| Compound | Space group | Functional | Result |
|---|---|---|---|
| FeNiSi | P6<sub>3</sub>/mmc | r²SCAN | incompressibility 194 GPa |
| MoCrAl2B2 | Amm2 | r²SCAN | real part of the dielectric function at 633 nm 18; ε<sub>2</sub> at 633 nm 21 |
| V<sub>2</sub>Pt<sub>9</sub>In | P4/mmm | r²SCAN | electric field gradient (EFG) V<sub>zz</sub> at vanadium nuclei -3.34 ×10²¹ V/m²; asymmetry parameter η of the V EFG tensor 0.00; V quadrupolar coupling magnitude 4.20 MHz; highest nuclear quadrupole resonance frequency of vanadium 0.900 MHz; electric field gradient (EFG) V<sub>zz</sub> at indium nuclei 3.10 ×10²¹ V/m²; asymmetry parameter η of the In EFG tensor 0.00 |
| ordered MgHf<sub>0.5</sub>Zr<sub>0.5</sub>N<sub>2</sub> | P2/m | HSE06 | calculated VBM–CBM gap 2.10 eV |